Calculated properties

Formula; System; Functional; Remark; Result
F⁻-assisted hydrolysis of the Si–O bond in Si(OSiH3)(OH)2-OSiH3 (SiO2 cluster model) in aqueous solution; 3 added explicit waters, c(etchant) = 1 mol/L, along the associative path; ωB97M-V/SMD//B3LYP-D4; this method missed its lab check; "electronic energy of the third intermediate relative to the separated reactants (adduct) -17.2 kJ/mol; electronic energy of the fourth transition state relative to the separated reactants (Si-O breaks) -13.8 kJ/mol; electronic energy of the product complex relative to the separated reactants -53.9 kJ/mol"
Si–O bond scission in aqueous Si(OH)F2-OSi(OH)3, a molecular model of SiO2, by H2O with the aid of H3PO4; 3 added explicit waters, c(etchant) = 1 mol/L, along the associative path; ωB97M-V/SMD//B3LYP-D4; this method missed its lab check; "electronic energy of the third intermediate relative to the separated reactants (adduct) -33.7 kJ/mol; electronic energy of the fourth transition state relative to the separated reactants (Si-O breaks) -23.4 kJ/mol; electronic energy of the product complex relative to the separated reactants -46.8 kJ/mol"
the aqueous cleavage of the Si-O bond of Si(OSiH3)2(OH)-OSiH3 (a cluster model of SiO2) by NH2O⁻; 3 further explicit waters, etchant at 1 mol/L, associative path; ωB97M-V/SMD//B3LYP-D4; this method missed its lab check; "electronic energy of the third intermediate relative to the separated reactants (adduct) -96.7 kJ/mol; electronic energy of the fourth transition state relative to the separated reactants (Si-O breaks) -51.9 kJ/mol; electronic energy of the product complex relative to the separated reactants -80.8 kJ/mol"
the aqueous cleavage of the Si-Si bond of SiH2(SiH3)-SiH3 (a cluster model of silicon) by water (helped by ethylenediamine); 3 further explicit waters, etchant at 1 mol/L, associative path; ωB97M-V/SMD//B3LYP-D4; this method missed its lab check; "electronic energy of the third intermediate relative to the separated reactants (with the bond broken and a new group on the center) 3.2 kJ/mol; electronic energy of the fourth transition state relative to the separated reactants (H transfer) 25.9 kJ/mol; electronic energy of the product complex relative to the separated reactants -98.2 kJ/mol"
rupture of the Si–N linkage upon HF2⁻ attack on Si(NH2)3–NHSi(NH2)3 (a molecular model of silicon nitride) in aqueous media; 3 added explicit waters, c(etchant) = 1 mol/L, along the associative path; ωB97M-V/SMD//B3LYP-D4; this method missed its lab check; "electronic energy of the third intermediate relative to the separated reactants (adduct) -85.4 kJ/mol; electronic energy of the fourth transition state relative to the separated reactants (Si-N breaks) -73.3 kJ/mol; electronic energy of the product complex relative to the separated reactants -142.3 kJ/mol"
aqueous cleavage of the Si-O bond of SiF3-OSi(OH)3 (a cluster model of SiO2) by water (helped by NH4⁺); 3 added explicit waters, c(etchant) = 1 mol/L, along the associative path; ωB97M-V/SMD//B3LYP-D4; this method missed its lab check; "electronic energy of the third intermediate relative to the separated reactants (adduct) -39.3 kJ/mol; electronic energy of the fourth transition state relative to the separated reactants (Si-O breaks) -36.4 kJ/mol; electronic energy of the product complex relative to the separated reactants -40.3 kJ/mol"
rupture of the Si–O linkage of SiF3-OSi(OH)3 (a molecular model of SiO2) on attack by HF together with CH3COOH in water; microsolvated by 3 additional H2O, c(preassociated etchant) = 1 mol/L, associative path; ωB97M-V/SMD//B3LYP-D4; this method missed its lab check; "electronic energy of the third intermediate relative to the separated reactants (adduct) -81.0 kJ/mol; electronic energy of the fourth transition state relative to the separated reactants (Si-O breaks) -60.6 kJ/mol; electronic energy of the product complex relative to the separated reactants -76.6 kJ/mol"
Si–O bond scission in aqueous Si(OSiH3)F2-OSiH3, a molecular model of SiO2, by H2O with the aid of HF; 3 added explicit waters, c(etchant) = 1 mol/L, along the associative path; ωB97M-V/SMD//B3LYP-D4; this method missed its lab check; "electronic energy of the third intermediate relative to the separated reactants (adduct) -11.3 kJ/mol; electronic energy of the fourth intermediate relative to the separated reactants (adduct) -19.8 kJ/mol; electronic energy of the fourth transition state relative to the separated reactants (Si-O breaks) -11.3 kJ/mol; electronic energy of the product complex relative to the separated reactants -28.9 kJ/mol"
aqueous-phase oxidation of Ge(SiH3)(OH)2-SiH3 (a cluster representing SiGe) at the Ge-Si bond by the HO2⁻ ion; 2 extra explicit H2O, [etchant] = 1 M, multistep oxidation pathway; ωB97M-V/SMD//B3LYP-D4; this method missed its lab check; "electronic energy of the third intermediate relative to the separated reactants (with the bond broken and nothing in its place) -85.1 kJ/mol; electronic energy of the fourth transition state relative to the separated reactants (Ge-O forms and O-O breaks) -38.5 kJ/mol; electronic energy of the product complex relative to the separated reactants -526.4 kJ/mol"
aqueous cleavage of the Si-H bond of Si(NH2)3-H (a cluster model of hydrogen-rich nitride or polysilazane) by water; 3 additional explicit water molecules, pure water, associative mechanism; ωB97M-V/SMD//B3LYP-D4; this method missed its lab check; "electronic energy of the third intermediate relative to the separated reactants (with the bond broken and a new group on the center) -64.5 kJ/mol; electronic energy of the fourth transition state relative to the separated reactants (H transfer) -48.5 kJ/mol; electronic energy of the product complex relative to the separated reactants -130.1 kJ/mol"
the aqueous cleavage of the Si-N bond of Si(NH2)3-N(CH3)SiH3 (a cluster model of SiCN) by HF with H3O⁺; 3 further explicit waters, etchant at 1 mol/L, its parts already together, associative path; ωB97M-V/SMD//B3LYP-D4; this method missed its lab check; "electronic energy of the third intermediate relative to the separated reactants (adduct) -254.2 kJ/mol; electronic energy of the fourth transition state relative to the separated reactants (H transfer) -213.9 kJ/mol; electronic energy of the fourth intermediate relative to the separated reactants (adduct) -220.6 kJ/mol; electronic energy of the fifth transition state relative to the separated reactants (H transfer) -205.8 kJ/mol; electronic energy of the fifth intermediate relative to the separated reactants (adduct) -228.0 kJ/mol; electronic energy of the sixth transition state relative to the separated reactants (Si-N breaks) -201.7 kJ/mol"
the aqueous cleavage of the Si-O bond of Si(OSiH3)2(OCH3)-OSiH3 (a cluster model of SiO2) by water (helped by H3PO4); 3 further explicit waters, etchant at 1 mol/L, associative path; ωB97M-V/SMD//B3LYP-D4; this method missed its lab check; "electronic energy of the third intermediate relative to the separated reactants (adduct) -10.8 kJ/mol; electronic energy of the fourth transition state relative to the separated reactants (Si-O breaks and 3 H transfers) 29.2 kJ/mol; electronic energy of the product complex relative to the separated reactants -24.9 kJ/mol"
water-induced Si–O bond scission in the SiGe-oxide model cluster Si(OH)3-OGe(OH)3 in aqueous media; 3 additional explicit water molecules, pure water, associative mechanism; ωB97M-V/SMD//B3LYP-D4; this method missed its lab check; "electronic energy of the third intermediate relative to the separated reactants (adduct) -9.9 kJ/mol; electronic energy of the fourth transition state relative to the separated reactants (Si-O breaks) -3.0 kJ/mol; electronic energy of the product complex relative to the separated reactants -47.0 kJ/mol"
Ge-Si bond oxidation in SiGe (modeled as a Ge(OH)3-SiH3 cluster) by peracetic acid (PAA) in aqueous solution; 3 extra explicit H2O, [etchant] = 1 M, multistep oxidation pathway; ωB97M-V/SMD//B3LYP-D4; this method missed its lab check; "electronic energy of the third intermediate relative to the separated reactants (with the bond broken and nothing in its place) -60.5 kJ/mol; electronic energy of the fourth transition state relative to the separated reactants (Ge-O forms, O-O breaks and H transfer) -25.5 kJ/mol; electronic energy of the product complex relative to the separated reactants -500.7 kJ/mol"
cleavage of the Si–O bond in the borosilicate glass model cluster SiF3-OB(OH)2 by aqueous HF; 3 added explicit waters, c(etchant) = 1 mol/L, along the associative path; ωB97M-V/SMD//B3LYP-D4; this method missed its lab check; "electronic energy of the third intermediate relative to the separated reactants (adduct) -81.6 kJ/mol; electronic energy of the fourth transition state relative to the separated reactants (Si-O breaks) -58.0 kJ/mol; electronic energy of the product complex relative to the separated reactants -88.2 kJ/mol"
aqueous reaction of OH⁻ and N(CH3)4⁺ with Si(NH2)3-NHSiH3 (a model cluster for Si3N4) that breaks the Si–N bond; microsolvated by 3 additional H2O, c(preassociated etchant) = 1 mol/L, associative path; ωB97M-V/SMD//B3LYP-D4; this method missed its lab check; "electronic energy of the third intermediate relative to the separated reactants (adduct) -11.5 kJ/mol; electronic energy of the fourth transition state relative to the separated reactants (H transfer) -6.4 kJ/mol; electronic energy of the fourth intermediate relative to the separated reactants (adduct) -23.8 kJ/mol; electronic energy of the fifth transition state relative to the separated reactants (Si-N breaks) -6.5 kJ/mol; electronic energy of the product complex relative to the separated reactants -90.6 kJ/mol"
water-induced splitting of the Si–N linkage of Si(NH2)(OH)2-NH2 (a molecular model of silicon nitride) in aqueous media; 3 additional explicit water molecules, pure water, associative mechanism; ωB97M-V/SMD//B3LYP-D4; this method missed its lab check; "electronic energy of the third intermediate relative to the separated reactants (adduct) -75.5 kJ/mol; electronic energy of the fourth transition state relative to the separated reactants (Si-N breaks) -58.3 kJ/mol; electronic energy of the product complex relative to the separated reactants -88.6 kJ/mol"
the aqueous cleavage of the Ge-O bond of Ge(OH)3-OSi(OH)3 (a cluster model of SiGe's oxide) by water; 3 further explicit waters, in pure water, associative path; ωB97M-V/SMD//B3LYP-D4; this method missed its lab check; "electronic energy of the third intermediate relative to the separated reactants (adduct) -23.9 kJ/mol; electronic energy of the product complex relative to the separated reactants -47.5 kJ/mol"
the aqueous cleavage of the Si-O bond of Si(OH)2F-OSi(OH)3 (a cluster model of SiO2) by water (helped by H2PO4⁻); 3 further explicit waters, etchant at 1 mol/L, associative path; ωB97M-V/SMD//B3LYP-D4; this method missed its lab check; "electronic energy of the third intermediate relative to the separated reactants (adduct) -42.2 kJ/mol; electronic energy of the fourth transition state relative to the separated reactants (Si-O breaks) -40.5 kJ/mol; electronic energy of the product complex relative to the separated reactants -66.4 kJ/mol"
hydrolysis of the Si–O bond in the SiO2 cluster model Si(OH)3-OSiH3 by H2O in aqueous solution; 3 additional explicit water molecules, pure water, associative mechanism; ωB97M-V/SMD//B3LYP-D4; this method missed its lab check; "electronic energy of the third intermediate relative to the separated reactants (adduct) 14.2 kJ/mol; electronic energy of the fourth transition state relative to the separated reactants (Si-O breaks) 17.4 kJ/mol; electronic energy of the product complex relative to the separated reactants -26.8 kJ/mol"
hydrolytic cleavage of the Si–N bond of Si(NH2)2-NH in the cyclic silicon nitride cluster Si(NH2)2NH(SiH2NH) by aqueous acid (H3O⁺); 3 added explicit waters, c(etchant) = 1 mol/L, along the associative path; ωB97M-V/SMD//B3LYP-D4; this method missed its lab check; "electronic energy of the third intermediate relative to the separated reactants (adduct) -150.2 kJ/mol; electronic energy of the fourth transition state relative to the separated reactants (2 H transfers) -119.1 kJ/mol; electronic energy of the fourth intermediate relative to the separated reactants (adduct) -182.0 kJ/mol; electronic energy of the fifth transition state relative to the separated reactants (Si-N breaks) -176.3 kJ/mol; electronic energy of the product complex relative to the separated reactants -252.6 kJ/mol"
the aqueous oxidation of the Ge-Si bond of Ge(OH)3-SiH3 (a cluster model of SiGe) by H2O2; 3 further explicit waters, etchant at 1 mol/L, multistep oxidation; ωB97M-V/SMD//B3LYP-D4; this method missed its lab check; "electronic energy of the third intermediate relative to the separated reactants (with the bond broken and nothing in its place) -56.4 kJ/mol; electronic energy of the fourth transition state relative to the separated reactants (Si-O breaks and H transfer) -49.6 kJ/mol; electronic energy of the fourth intermediate relative to the separated reactants (with the bond broken and nothing in its place) -87.2 kJ/mol; electronic energy of the fifth transition state relative to the separated reactants (Ge-O forms, O-O breaks and H transfer) 23.4 kJ/mol; electronic energy of the product complex relative to the separated reactants -490.9 kJ/mol"
aqueous-phase reaction of SiH2(OH)–OSiH3 (HSQ cluster model) with HF plus H3O⁺ that breaks the Si–O bond; microsolvated by 3 additional H2O, c(preassociated etchant) = 1 mol/L, associative path; ωB97M-V/SMD//B3LYP-D4; this method missed its lab check; "electronic energy of the third intermediate relative to the separated reactants (adduct) -42.1 kJ/mol; electronic energy of the fourth transition state relative to the separated reactants (Si-O breaks) -34.8 kJ/mol; electronic energy of the product complex relative to the separated reactants -48.6 kJ/mol"
rupture of the Si–N linkage upon HF2⁻ attack on Si(NHSiH3)2(NH2)–NHSiH3 (a molecular model of silicon nitride) in aqueous media; 3 added explicit waters, c(etchant) = 1 mol/L, along the associative path; ωB97M-V/SMD//B3LYP-D4; this method missed its lab check; "electronic energy of the third intermediate relative to the separated reactants (adduct) -74.0 kJ/mol; electronic energy of the fourth transition state relative to the separated reactants (Si-N breaks) -61.3 kJ/mol; electronic energy of the product complex relative to the separated reactants -115.6 kJ/mol"
the aqueous cleavage of the Si-N bond of Si(NH2)3-NHSiH3 (a cluster model of silicon nitride) by water (helped by H2SO4); 3 further explicit waters, etchant at 1 mol/L, its parts already together, associative path; ωB97M-V/SMD//B3LYP-D4; this method missed its lab check; "electronic energy of the third intermediate relative to the separated reactants (adduct) -184.9 kJ/mol; electronic energy of the fourth transition state relative to the separated reactants (Si-O forms) -153.1 kJ/mol; electronic energy of the fourth intermediate relative to the separated reactants (adduct) -188.3 kJ/mol; electronic energy of the fifth transition state relative to the separated reactants (H transfer) -188.9 kJ/mol; electronic energy of the fifth intermediate relative to the separated reactants (adduct) -195.6 kJ/mol; electronic energy of the sixth intermediate relative to the separated reactants (adduct) -228.1 kJ/mol"
aqueous-phase silicon–nitrogen bond scission by two HF in silicon nitride modeled as the Si(NH2)3-N(SiH3)2 cluster; microsolvated by 3 additional H2O, c(preassociated etchant) = 1 mol/L, associative path; ωB97M-V/SMD//B3LYP-D4; this method missed its lab check; "electronic energy of the third intermediate relative to the separated reactants (adduct) -187.2 kJ/mol; electronic energy of the fourth transition state relative to the separated reactants (2 H transfers) -96.2 kJ/mol; electronic energy of the fourth intermediate relative to the separated reactants (adduct) -122.2 kJ/mol; electronic energy of the fifth transition state relative to the separated reactants (Si-N breaks) -112.3 kJ/mol; electronic energy of the product complex relative to the separated reactants -188.0 kJ/mol"
HF2⁻-induced splitting of Hf(OH)3-OHf(OH)3 (HfO2 model cluster) at its Hf–O bond under aqueous conditions; 3 additional explicit H₂O, etchant at 1 mol L⁻¹, path starting with binding of the new group at the metal center; ωB97M-V/SMD//B3LYP-D4; "this method missed its lab check; includes the metal's uptake of water; the metal may hold too few waters; forms with a further bridge, which can be much lower, were left out"; "electronic energy of the third intermediate relative to the separated reactants (with the bond whole and a new group other than water on the metal) -262.0 kJ/mol; electronic energy of the fourth transition state relative to the separated reactants (Hf-O breaks) -204.7 kJ/mol; electronic energy of the product complex relative to the separated reactants -212.6 kJ/mol"
combined attack of HF(aq) and H3O⁺(aq) that cleaves the Si–N bond in silicon nitride modeled as the cluster Si(NH2)3-NHSi(OH)3; microsolvated by 3 additional H2O, c(preassociated etchant) = 1 mol/L, associative path; ωB97M-V/SMD//B3LYP-D4; this method missed its lab check; "electronic energy of the third intermediate relative to the separated reactants (adduct) -193.4 kJ/mol; electronic energy of the fourth transition state relative to the separated reactants (H transfer) -189.4 kJ/mol; electronic energy of the fourth intermediate relative to the separated reactants (adduct) -258.1 kJ/mol; electronic energy of the fifth transition state relative to the separated reactants (2 H transfers) -174.8 kJ/mol; electronic energy of the fifth intermediate relative to the separated reactants (adduct) -225.3 kJ/mol; electronic energy of the sixth transition state relative to the separated reactants (2 H transfers) -194.8 kJ/mol"
the aqueous cleavage of the Ge-O bond of Ge(OH)2F-OGe(OH)3 (a cluster model of GeO2) by F⁻; 3 further explicit waters, etchant at 1 mol/L, associative path; ωB97M-V/SMD//B3LYP-D4; this method missed its lab check; "electronic energy of the third intermediate relative to the separated reactants (adduct) -89.9 kJ/mol; electronic energy of the fourth transition state relative to the separated reactants (Ge-O breaks) -90.0 kJ/mol; electronic energy of the product complex relative to the separated reactants -117.5 kJ/mol"
rupture of the Si–N linkage upon OH⁻ attack on SiF3–NH2 (a molecular model of silicon nitride) in aqueous media; 3 added explicit waters, c(etchant) = 1 mol/L, along the associative path; ωB97M-V/SMD//B3LYP-D4; this method missed its lab check; "electronic energy of the third intermediate relative to the separated reactants (adduct) -122.6 kJ/mol; electronic energy of the fourth transition state relative to the separated reactants (H transfer) -118.1 kJ/mol; electronic energy of the fourth intermediate relative to the separated reactants (adduct) -136.4 kJ/mol; electronic energy of the fifth transition state relative to the separated reactants (Si-N breaks) -121.3 kJ/mol; electronic energy of the product complex relative to the separated reactants -184.2 kJ/mol"
the aqueous cleavage of the Si-N bond of Si(NHSiH3)F2-NHSiH3 (a cluster model of silicon nitride) by water; 3 further explicit waters, in pure water, associative path; ωB97M-V/SMD//B3LYP-D4; this method missed its lab check; "electronic energy of the third intermediate relative to the separated reactants (adduct) -60.9 kJ/mol; electronic energy of the fourth transition state relative to the separated reactants (Si-N breaks) -45.9 kJ/mol; electronic energy of the product complex relative to the separated reactants -86.4 kJ/mol"
aqueous-phase silicon–nitrogen bond hydrolysis assisted by H3PO4 in silicon nitride modeled as the Si(NHSiH3)(OH)2-NHSiH3 cluster; 3 added explicit waters, c(etchant) = 1 mol/L, along the associative path; ωB97M-V/SMD//B3LYP-D4; this method missed its lab check; "electronic energy of the third intermediate relative to the separated reactants (adduct) -84.6 kJ/mol; electronic energy of the fourth transition state relative to the separated reactants (Si-N breaks) -60.9 kJ/mol; electronic energy of the product complex relative to the separated reactants -97.9 kJ/mol"